{"formula": "BaTa2As2O11", "sg": "R-3m", "xc": "DFT (LDA)", "E_f [eV per atom]": -2.55}
{"formula": "LaSb2O4Br", "sg": "P4/mmm", "xc": "DFT-HSE06", "theoretical lowest direct band-gap energy E_dir [eV]": 2.554}